{"formula": "amorphous In-Ga-O with In:Ga = 1:5", "case": "O atom (bonded to 3 Ga; 2.70 Å from the defect) at an O vacancy holding one H (charge -1; as H on metal; the missing O was bonded to 3 Ga; nearest metals Ga at 1.9 Å, Ga at 2.1 Å, Ga at 2.2 Å, Ga at 3.2 Å and Ga at 3.3 Å)", "xc": "DFT-r2SCAN", "remark": "not checked against measurements; a learned potential made the glass; metals trap two of the electrons, and in HSE06 such forms are almost never as stable as charge +1; without the cell's charged background, about 0.2 eV higher per unit of positive charge; with the core hole its sign may differ", "initial-state O 1s binding energy relative to the average for oxygen in the defect-free film [eV]": -0.10, "initial-state O 1s core-level binding energy shift relative to the same atom in the defect-free structure [eV]": 0.19}
{"formula": "8.2 Cl atoms nm⁻² on initially bare Si0.5Ge0.5(100) with p(2×2) buckled dimers", "case": "reaction HCl(g) → Cl(surface) + 1/2 H2(g), cell area 1.23 nm²", "xc": "r2SCAN+rVV10", "remark": "this method missed its lab check on metals; a rebuilt layer, which a real surface needn't reach; one random arrangement of the alloy", "cumulative average reaction energy up to this coverage, starting from zero [eV]": -1.37}
{"formula": "4H-SiC", "case": "Ga dopant on a Si site adjacent to a Sc dopant on a Si site, global-minimum configuration found for each charge state", "xc": "DFT-HSE06", "remark": "the pair may not be bound; not checked against measurements", "V_rel (q = -2, E_F = VBM) [Å^3]": 14.7, "V_rel (q = -2, E_F = CBM) [Å^3]": 14.0, "dE_f/dε_∥ ((001) biaxial strain, tension positive, charge state -2, E_F = E_VBM) [meV/%]": -379, "rate of change of the formation energy with uniaxial-stress tensile strain along [100], q = -2, Fermi energy at the valence band edge, lowest value over orientations [meV/%]": -152, "maximum strain derivative of the defect formation energy over orientations, uniaxial tension along [100], charge state -2, Fermi level at the VBM [meV/%]": -149}
{"formula": "clean AlN(10-10) slab", "case": "N atom (in C9H24HfN3; bonded to 2 C and Hf, and to Al of the surface; one of 2 alike) of reacted Hf(NEtMe)4 (split into C9H24HfN3 (on Al and N) and C3H8N (on Al)), adsorbate coverage of 0.59 per nm²", "xc": "r2SCAN ΔSCF on r2SCAN+rVV10 geometries", "remark": "its lab check passed, but had no case like this; other products may be lower", "N 1s binding energy (referenced to the vacuum level of the adsorbate-free surface, calibrated to one measured line) [eV]": 403.54, "XPS chemical shift of N 1s from the substrate component [eV]": 2.43, "initial-state component of the N 1s binding energy shift with respect to the substrate line [eV]": 2.02, "ΔBE_final(N 1s) vs. substrate peak [eV]": 0.41}
{"formula": "cubic Pd", "sg": "Fm-3m, No. 225", "case": "I in an interstitial position, a further low-energy defect structure, 7 Pd adjacent to the I atom, which lies 1.79 Å from the closest ideal Pd site", "xc": "RPBE on rescaled r2SCAN geometries", "remark": "not checked against measurements; run without spin, though r2SCAN would give the crystal moments; the small cell strains the interstitial, raising its energy", "relative energy above the r2SCAN lowest-energy site, where I has 10 Pd nearest neighbors and host Pd atoms are relaxed off their lattice sites, no ZPE [eV]": 0.08}
{"formula": "bare (111) facet of Cu2O", "case": "reaction Cu* + HCl(g) + 2 PMe3(g) → Cu vacancy holding 1 H + CuCl(PMe3)2(g) at a top Cu atom (originally bonded to 1 O), cell area 1.24 nm²", "xc": "r2SCAN+rVV10", "remark": "not checked against measurements; its electronic state is in doubt", "overall reaction energy per atom removed [eV]": -1.93}
{"formula": "dissociation of adsorbed WF6 into adsorbed WF5 and F on W-covered, Si-terminated tetragonal WSi2(112) (18.5 W nm⁻²)", "case": "A = 1.24 nm²", "xc": "harmonic transition-state theory on r2SCAN+rVV10//rev-vdW-DF2", "remark": "the same calculation in rev-vdW-DF2 missed its lab check on clean surfaces' barriers; an adsorbed state may be short-lived; it may split as it lands; the layer is metastable; only an estimate, as no saddle converged; may be too fast, as any rise to the separated fragments isn't counted", "log10 of the rate constant of the forward reaction in s⁻¹ at 200 °C": 12.2, "log10 of the rate constant of the forward reaction in s⁻¹ at 300 °C": 12.3, "log10 of the rate constant of the forward reaction in s⁻¹ at 400 °C": 12.4}
{"formula": "monoclinic ZrO2", "case": "Mg dopant on a Zr site adjacent to a N dopant on an O site, global-minimum configuration found for each charge state", "xc": "DFT-r2SCAN", "remark": "not checked against measurements", "(+2/+1) CTL above the VBM [eV]": 1.38, "pressure coefficient of the (+2/+1) transition level relative to the valence band maximum [meV/GPa]": -8, "pressure coefficient of the energy separation from the (+2/+1) level up to the CBM [meV/GPa]": 9}
{"formula": "clean β-Ga2O3(010) surface", "case": "surface Ga atom (bonded to 3 O, and to F of the adsorbate; 0.1 Å below the adsorbate-free surface's top heavy atom; Ga-O 1.76 to 1.87 Å, Ga-adsorbate F 1.97 Å) beside reacted HF (split into F (on Ga) and H (on O)), adsorbate coverage of 0.73 per nm²", "xc": "PBEsol ΔSCF on r2SCAN+rVV10 geometries", "remark": "its lab check passed, but had no case like this; the surface is metastable, as it has a lower form; other products may be lower", "XPS chemical shift of Ga 2p3/2 from the substrate component [eV]": 0.29}
{"formula": "(OH + H)/Si(100)-(2×1) with one pair on every dimer and all pairs oriented alike along the row", "case": "band of the antisymmetric Mo-O stretch of O bonded to Mo (one mode per cell) at the reacting site after the step O-H* + O-MoO2Cl* → (O)2MoO2* + HCl (earlier: MoO2Cl2 binds at O-H and loses Cl as HCl), simulation cell of 1.2 nm²", "xc": "rev-vdW-DF2", "remark": "the product may have lower forms", "mean internuclear distance r of the bonds taking part in the stretch [Å]": 1.714}
{"formula": "In-Ga-Zn oxide (amorphous, 4:2:3 metal atomic ratio)", "case": "In atom (neighbours O at 2.08, 2.11, 2.15, 2.17 and 2.20 Å; nearest metal Zn at 3.12 Å; 2.37 Å from the defect) at an O vacancy with one H 3.1 Å away (charge 0; as H on metal; the missing O was bonded to 1 In, 1 Ga and 2 Zn; the metals nearest to the vacant site are Zn at 1.9 Å, In at 2.2 Å, In at 2.4 Å, Ga at 2.7 Å and Ga at 3.4 Å)", "xc": "DFT-r2SCAN", "remark": "not checked against measurements; a learned potential made the glass; it may ionize in a larger cell; this method's Ga and In couplings were 30 to 70% too small in two measured radicals; the isotropic part lacks core polarization; this form is never the stable one in HSE06", "¹¹⁵In isotropic hyperfine coupling constant [MHz]": 182, "principal hyperfine parameter A_ii of ¹¹⁵In (smallest in magnitude) [MHz]": 179, "second-strongest principal hyperfine coupling to the indium-115 nucleus [MHz]": 180, "principal hyperfine parameter A_ii of ¹¹⁵In (largest in magnitude) [MHz]": 187}
{"formula": "rutile-phase TiO2 containing 1 In and 1 Ta in place of Ti atoms per 16 formula units", "case": "stress-free Cm structure, most stable atomic arrangement found", "xc": "r2SCAN+rVV10", "remark": "not checked against measurements; the rutile cell can't hold a distortion that may lower it", "maximum displacement d_max of O from its ideal site [Å]": 0.18}
{"formula": "CH2CHCH2-precovered Ru(0001) (2.9 CH2CHCH2 per nm²) with adsorbed C2H5", "case": "A = 1.02 nm²", "xc": "RPBE//rev-vdW-DF2", "remark": "the same calculation in rev-vdW-DF2 missed its lab check on clean surfaces", "ΔE_form (ref. CH4(g) and H2(g)) [eV]": 2.16, "change in adsorption energy relative to the clean surface (positive = weaker binding) [eV]": 0.53}
{"formula": "cubic GaAs", "sg": "F-43m, No. 216", "case": "Al_Ga at the As core of the 90° Shockley partial dislocation, Burgers vector 1/6⟨112⟩, line along ⟨110⟩, glide plane (111), core structure: glide set, with the double-period reconstruction, one defect per 16.0 Å of line", "xc": "HSE06 on r2SCAN geometries", "remark": "the same calculation in r2SCAN missed its lab check in Si", "defect–dislocation interaction energy, attraction counted as positive, Fermi energy 0.25 eV above the valence band edge [eV]": 0.01, "defect–dislocation interaction energy, attraction counted as positive, Fermi energy 1.11 eV above the valence band edge [eV]": 0.52}
{"formula": "Rh(acac)(CO)2 adsorbed on Rh(211) precovered with 5.6 CH3 per nm²", "case": "1.78 nm² cell, acac: acetylacetonate", "xc": "RPBE//rev-vdW-DF2", "remark": "the same calculation in rev-vdW-DF2 missed its lab check on clean surfaces", "adsorption energy ΔE_ads (exothermic negative) [eV]": 1.20}
{"formula": "H3O⁺-mediated acid hydrolysis of Si(OH)3-F at the silicon–fluorine bond in aqueous media", "case": "plus 2 explicit H2O, etchant conc. 1 M, proceeding associatively", "xc": "LC-ωPBE-D3(BJ)/SMD//B3LYP-D4", "remark": "this method missed its lab check; the change with temperature is unreliable; probably too high, as the hydronium must stay beside the bond", "log10 of the Eyring rate constant per bond (s⁻¹) at 80 °C and 1 M etchant": -1.4, "log10 of the Eyring rate constant per bond (s⁻¹) at 160 °C and 1 M etchant": -0.2}